| Crystal | Case | Theory | Remark | Result |
|---|---|---|---|---|
| amorphous HfO₂ with 6.7 OH/nm² | reaction C5H13O2Si* + H* → C3H8 + C2H6O2Si* at a full inhibitor layer of trimethoxy(propyl)silane (bound by Si(nPr)(OMe)3 + H* → SiC5H13O2* + CH4O; 2.5 per nm²), 1.19 nm² supercell | ωB97M-V//r2SCAN+rVV10 | r2SCAN+rVV10 missed its lab check on layers' densities and losses; one patch of a glass that a learned potential made | activation barrier 2.36 eV; reaction energy (to the adsorbed products) -0.08 eV; reaction energy (to the separated products) 0.35 eV; desorption energy of the gaseous product 0.43 eV |
| otherwise clean Si(001)-(2×1) with a Ge top layer | reaction Si2H5* → SiH2* + SiH3* (decomposition of an adsorbed fragment; the group's SiH3 moves to a surface Ge atom that is three or more bonds from its site, and its Si atom bonds to a surface Ge atom that is two bonds from its site) at the two atoms of one dimer (Ge-Si2H5 and Ge-H), 2.36 nm² surface cell | RPBE//r2SCAN+rVV10 | r2SCAN+rVV10 missed its lab check on barriers; a lower path may exist; a state with two lone dangling bonds may have a lower, spin-polarized form | activation barrier 2.48 eV; reverse barrier 1.89 eV |
| otherwise H-covered Ge(110) | reaction SiH2(g) → SiH2* (addition to dangling bonds; the Si atom bridges the two sites) at two bonded surface atoms (bare Ge and bare Ge), 1.36 nm² cell | r2SCAN+rVV10 | this method missed its lab check on barriers; no saddle was found | activation barrier (from the start of the path) 0.00 eV |
| H-terminated Si(100)-(2×1), one H per surface dimer atom | reaction Si-H* + BCl3 → Si-Cl* + BHCl2, 1.18 nm² supercell | rev-vdW-DF2//r2SCAN+rVV10 | r2SCAN+rVV10 missed its lab check on barriers | activation barrier (from the adsorbed state) 0.54 eV; transition-state energy (relative to the separated reactants) 0.28 eV |